Simulation summary

- amorphous HfO2 with 6.7 OH per nm², reaction [C4H9S]* + ZnEt2 → Et* + [C4H9S]ZnEt (ZnEt2 = diethylzinc) at a full inhibitor layer of butanethiol (bound by BuSH + OH* → C4H9S* + H2O; 3.3 per nm²), less one molecule per cell,, 1.19 nm² cell: r2SCAN+rVV10 (remark: not checked against measurements; one patch of a glass that a learned potential made) ΔE‡ relative to the separated reactants 0.17 eV, transition-state energy relative to the adsorbed state 0.93 eV, reaction energy from the separated reactants to the adsorbed products 0.10 eV, E(separated products) − E(separated reactants) 1.86 eV
- Ru(0001) (clean surface), reaction Ru(tmm)(CO)3 → Ru(tmm)(CO)2* + CO* (Ru(tmm)(CO)3 = tricarbonyl(trimethylenemethane)ruthenium) at a full inhibitor layer of butylsilane (bound by SiH3(nBu) → SiC4H10* + H2; 6.3 per nm²), less one molecule per cell,, 1.57 nm² cell, gas at 10 Pa: transition-state theory on optB88-vdW//r2SCAN+rVV10 (remark: not checked against measurements; a higher saddle may lie on the way; a spectator ligand has slipped on or left its metal; from a constrained structure, not a true saddle; other bonds change too; the inhibitors move aside, over an unknown barrier; the product can fall back, so it assumes a further step that takes 1 s; the reference layer relaxed to a lower form; with estimated vibrations) log10 of the net rate per site in s⁻¹ at 150 °C, ignoring competing reactions -45.6, log10 of the net rate per site in s⁻¹ at 250 °C, ignoring competing reactions -39.6, log10 of the net rate per site in s⁻¹ at 350 °C, ignoring competing reactions -35.5
- bare TiN(100), reaction [C5H4N]* + Mo(CO)6 → [C5H4N]Mo(CO)5* + CO at a full inhibitor layer of pyridine (bound by pyridine → C5H4N* + ½ H2; 4.5 per nm²), 1.78 nm² cell: optB88-vdW//r2SCAN+rVV10 (remark: not checked against measurements; from a constrained structure, not a true saddle) ΔE‡ relative to the separated reactants 5.01 eV
- W(110) (clean surface), MoCl5 adsorbed on a full inhibitor layer of butanal (bound by butanal → C4H7O* + ½ H2; 4.0 per nm²), less one molecule per cell,, 1.48 nm² cell: transition-state theory on rev-vdW-DF2//r2SCAN+rVV10 (remark: not checked against measurements; the inhibitors move aside, over an unknown barrier; with estimated vibrations) Arrhenius E_des for intact molecular desorption at 400 °C 3.97 eV, log10 of the molecular desorption rate constant in s⁻¹ at 250 °C -19.6, log10 of the molecular desorption rate constant in s⁻¹ at 400 °C -11.1, log10 of the molecular desorption rate constant in s⁻¹ at 550 °C -5.7
- methylated amorphous SiO2 as a model for SiOCH, with 2.8 Si–CH3 nm⁻² and 1.4 OH nm⁻², reaction Ru(tmm)(CO)3 → Ru(tmm)(CO)2* + CO (Ru(tmm)(CO)3 = tricarbonyl(trimethylenemethane)ruthenium) at a full inhibitor layer of (tert-butyl)(dimethylamino)dimethylsilane (bound by SiMe2(tBu)(NMe2) + H* → SiC6H15* + C2H7N; 0.7 per nm²), 1.45 nm² cell, gas at 10 Pa: transition-state theory on r2SCAN+rVV10 (remark: not checked against measurements; a spectator ligand has slipped on or left its metal; from a constrained structure, not a true saddle; one patch of a glass that a learned potential made; the constraint may raise the top; the slab may have a lower form; the true top may be higher; with estimated vibrations) Ea(from adsorbed state, 250 °C) in the Arrhenius rate law 2.38 eV, log10 of the prefactor of the reaction from the adsorbed state in s⁻¹ at 250 °C 13.1, log10 k_fwd (k_fwd in s⁻¹, adsorbed reactant) at 250 °C -9.9, log10 γ (γ = reaction probability per collision) at 250 °C -23.0
- Cu(111) (clean surface), reaction HfCp2Me2 → Hf(C5H5)2Me* + Me* (HfCp2Me2 = bis(cyclopentadienyl)dimethylhafnium) at a full inhibitor layer of butanethiol (bound by BuSH → C4H9S* + ½ H2; 6.1 per nm²), less one molecule per cell,, 1.48 nm² cell, gas at 10 Pa: transition-state theory on optB88-vdW//r2SCAN+rVV10 (remark: not checked against measurements; from a constrained structure, not a true saddle; with estimated vibrations) log10 k_fwd (k_fwd in s⁻¹, adsorbed reactant) at 250 °C -26.3
- Pt(111) (clean surface), reaction MoCl5 → MoCl4* + Cl* at a full inhibitor layer of pyridine (bound by pyridine → C5H4N* + ½ H2; 4.2 per nm²), less one molecule per cell,, 1.67 nm² cell, gas at 10 Pa: transition-state theory on r2SCAN+rVV10 (remark: not checked against measurements; an unconfirmed saddle; the inhibitors move aside, over an unknown barrier; with estimated vibrations) Ea(from adsorbed state, 400 °C) in the Arrhenius rate law 0.17 eV, log10 of the prefactor of the reaction from the adsorbed state in s⁻¹ at 400 °C 13.2, log10 k_fwd (k_fwd in s⁻¹, adsorbed reactant) at 400 °C 12.0, log10 of the back-reaction rate constant in s⁻¹ at 400 °C 12.2, log10 of the site-normalized forward reaction rate in s⁻¹ at 400 °C, treating the reaction as irreversible 4.1
- amorphous MoO3 with 4.1 OH per nm² (a model of molybdenum's native oxide), reaction O-H* + Ru(PhEt)(Et-chd) → O-Ru(Et-chd)(PhEt·H)* (Ru(PhEt)(Et-chd) = (1-ethyl-1,4-cyclohexadiene)(ethylbenzene)ruthenium), 1.46 nm² cell, gas at 10 Pa: transition-state theory on HSE06-D3(BJ)//r2SCAN+rVV10 (remark: r2SCAN+rVV10 missed its lab check on sticking probabilities; a higher saddle may lie on the way; a lower path may exist; one patch of a glass that a learned potential made; with estimated vibrations) log10 k_fwd (k_fwd in s⁻¹, adsorbed reactant) at 250 °C -0.9
- unpassivated a-Al2O3 slab without adsorbates, reaction Ru(PhEt)(Et-chd) → Ru(PhEt)* + Et-chd (Ru(PhEt)(Et-chd) = (1-ethyl-1,4-cyclohexadiene)(ethylbenzene)ruthenium), 1.11 nm² cell: optB88-vdW//r2SCAN+rVV10 (remark: r2SCAN+rVV10 missed its lab check on barriers; a higher saddle may lie on the way; a lower path may exist; crowded by its periodic images; one patch of a glass that a learned potential made; the saddle may be that of another motion) ΔE‡ relative to the separated reactants -0.28 eV
- H-terminated Si(110) (one H per top-layer Si atom), MoCl5 adsorbed, 1.25 nm² cell: transition-state theory on HSE06-D3(BJ)//r2SCAN+rVV10 (remark: not checked against measurements; its electronic state is in doubt) Arrhenius E_des for intact molecular desorption at 250 °C 0.51 eV, log10 of the molecular desorption rate constant in s⁻¹ at 150 °C 10.6, log10 of the molecular desorption rate constant in s⁻¹ at 250 °C 11.7, log10 of the molecular desorption rate constant in s⁻¹ at 350 °C 12.5, log10 of the molecular desorption rate constant in s⁻¹ at 450 °C 13.0